Q: What does PBEsol ΔSCF on r²SCAN+rVV10 geometries give for a C atom (in a molecule with no bond to the surface; bonded to 3 H and C; one of 3 alike) of intact adsorbed (3-aminopropyl)triethoxysilane on OH-terminated α-cristobalite SiO2(101) bearing 4.9 single Si–OH groups per square nanometer (0.61 nm⁻² coverage) (remark: not checked against measurements)?
A: The core-level C 1s binding-energy shift (relative to C bonded to 3 H and C in gaseous APTES) is -0.13 eV.

Q: What does rev-vdW-DF2 give for orthorhombic WO2 (remark: not checked against measurements)?
A: The formation free energy at 200 °C including harmonic vibrational contributions, with solid W and O2 gas at 1 bar as reference states is -1.759 eV/atom, the formation free energy at 300 °C including harmonic vibrational contributions, with solid W and O2 gas at 1 bar as reference states is -1.696 eV/atom and the formation free energy at 400 °C including harmonic vibrational contributions, with solid W and O2 gas at 1 bar as reference states is -1.633 eV/atom.

Q: What does rev-vdW-DF2//r²SCAN+rVV10 give for the reaction Hf(OCH3)2* + CH3OH(g) → Hf(OCH3)3* + H* (on O) at a top Hf atom (originally bonded to 5 O) on a-HfO2 surface, no adsorbates (surface area of 1.19 nm² per cell) (remark: not checked against measurements; a state may be metastable; one patch of a glass that a learned potential made)?
A: The reaction energy for uptake of the ligand is -0.73 eV.

Q: What does PBE0-D3(BJ) give for gaseous Si(NMe2)3(OtBu)?
A: The μ is 0.88 D, the HOMO level is -5.81 eV, the computed frontier orbital energy gap is 5.56 eV, the E_ZPE is 987.8 kJ mol⁻¹, the standard molar entropy at 298 K is 613 J/(mol K) and the harmonic IR peak position of the most intense band is 1026 1/cm.

Q: What does r²SCAN with semicore states give for an O atom (bonded to 1 In, 1 Ga and 1 Zn at 1.78 to 2.31 Å) in low-density a-InGaZnO4 (ρ = 5.24 g/cm³) (undefected host, quenched structure no. 4) (remark: such values missed their lab check; a learned potential made the glass)?
A: The NQCC C_Q for ¹⁷O is 5.12 MHz.

Task: estimate the rev-vdW-DF2 result for the reaction Ru(cyclo[CH2CHCHCHCHCH])* → Ru* + cyclo[CH2CHCHCHCHCH]* on Al-terminated RuAl(100) (remark: DFT didn't follow the whole path).
Answer: Ru-C separation at the saddle point for the dissociating bond 3.21 Å, rigid-slab imaginary frequency at the first-order saddle point, given as a positive number 76 1/cm, net atomic Bader charges summed over the adsorbate in the transition state -3.37 e and zero-point energy correction to the forward activation energy -0.08 eV

Task: estimate the ωB97M-V//ωB97X-D3(BJ) result for the dissociation of gaseous AlFCl⁺ into AlF and Cl⁺ (remark: not checked against measurements).
Answer: reaction energy for dissociation at 0 K 7.59 eV

Task: estimate the PBE0-D3(BJ)/SMD//B3LYP-D4 result for the scission of the Si-N bond of Si(NH2)2F-NHSiH3 (a Si3N4 model cluster) by HF2⁻ in aqueous solution (no further explicit waters, etchant at 1 mol/L, associative path) (remark: this method missed its lab check; probably overstates the barrier, as another protonated group would leave first; with so few waters the separated reactants lie too high, so the etchant seems too reactive; ωB97M-V's Si-N barriers are far below those from measured etch rates).
Answer: free energy of activation ΔG_act (25 °C, max. rise from reactants or any prior minimum, even off-path) 56.3 kJ mol⁻¹ and log10(k_Eyring/s⁻¹) per bond at 25 °C with 1 mol/L etchant 2.9

Q: What does r²SCAN+rVV10//rev-vdW-DF2 give for the sublimation 1/2 Ir2(C3H3N2)2(CO)4(s) → IrC5H3N2O2(g) (C3H3N2 has SMILES c1cn[n-]c1) (molecular crystal, space group Pnma, 4 formula units per primitive cell, hypothetical packing copied from the Rh analogue) (remark: the same calculation in rev-vdW-DF2 missed its lab check on differences between like compounds)?
A: The vibrationless sublimation energy Δ_subE at 0 K is 207.2 kJ mol⁻¹ and the enthalpy of sublimation at 298 K, estimated as the static sublimation energy minus 2RT is 202.2 kJ mol⁻¹.

Task: estimate the transition-state theory on r²SCAN+rVV10 result for the reaction Si-O + HF → Si-F + H-O of one molecule with one Si-O bond in SiOₓ (amorphous, x = 1.5, cell formula Si44O66) (at one Si–O bond taken as typical, 1.63 Å long and at 137° to the leaving atom's other bond, attacked Si coordinated to 3 O and 1 Si, leaving O to 2 Si) (remark: not checked against measurements; the glass is a bond-switching model; no tunnelling or back reaction).
Answer: base-10 logarithm of the ZPE-inclusive rate prefactor in s⁻¹ at 900 °C 11.9

Task: estimate the DFT-r2SCAN result for the N-F pair (N_C–F_i) in 4H-SiC (minimum-energy configuration at every charge state) (remark: the pair may not be bound; its two charges lie on unlike sites or axes; one charge would lose its carrier to a band; not checked against measurements).
Answer: trap level Et − Ev (2+/0) -0.02 eV, pressure derivative of the (+2/0) level position above the valence-band maximum -4 meV/GPa and d[EC − ε(+2/0)]/dP 7 meV/GPa

Task: estimate the DFT-PBEsol result for a Cd atom occupying a Zn lattice site in ZnTe (neutral charge state) (remark: a lower structure may have been missed; this charge state may not be the stable one).
Answer: direction-independent on-site spring constant k of cadmium 5.7 eV/Å²

Q: What does RPBE on rescaled r²SCAN geometries give for a free-standing 0.58 nm diameter [010] nanowire of IrSi in Pnma (6 atoms per repeat, as Ir3Si3, 300 K, current along the wire) (remark: not checked against measurements; its moments gain little, and may vanish with more k-points)?
A: The ballistic conductance Gb is 1.91 G₀, the area-specific ballistic conductance G_bal/A is 0.555 ×10¹⁵ S/m², the Sharvin conductance per unit area relative to the bulk value is 0.821, the (σ/τ)/(σ/τ)_bulk at equal constant τ is 0.634 and the ratio of majority-spin to total ballistic conductance is 50 %.

Task: estimate the r²SCAN+rVV10 result for the reaction [C2H2N3]* + Mo(CO)6 → [C2H2N3]Mo(CO)5* + CO at a full inhibitor layer of 1,2,4-triazole (bound by triazole + NH2* → C2H2N3* + NH3; 3.4 per nm²) on amorphous Si3N4 with 4.3×10¹⁴ cm⁻² NH2 and 4.3×10¹⁴ cm⁻² NH (A = 1.16 nm² per cell) (remark: one patch of a glass that a learned potential made; the slab has a lower form).
Answer: dTS(Mo–N), reacting atoms 2.85 Å and dTS(Mo–C), reacting atoms 2.85 Å

Q: What does ωB97M-V//ωB97X-D3(BJ) give for the gas-phase reaction Hf(CH3)2Cp2 + cyclo[CH2SiH2CH2SiH2] → Hf(CH2SiH2CH2SiH2CH3)(CH3)Cp2 (second reactant: a molecular model of a carbosilane ring of two Si; surface modeled: a low-k organosilicate) (remark: another of the model's groups binds in the highest saddle, which may lie too low)?
A: The ratio of the Eckart tunneling-corrected to the uncorrected rate constant for the highest TS at 100 °C is 1, the ratio of the Eckart tunneling-corrected to the uncorrected rate constant for the highest TS at 200 °C is 1, the ratio of the Eckart tunneling-corrected to the uncorrected rate constant for the highest TS at 300 °C is 1 and the ratio of the Eckart tunneling-corrected to the uncorrected rate constant for the highest TS at 400 °C is 1.

Task: estimate the ωB97M-V//ωB97X-D3(BJ) result for the gas-phase dissociation InMe(NH3)⁺ → In(NH3)⁺ + CH3 (remark: not checked against measurements).
Answer: reaction energy for dissociation at 0 K 0.63 eV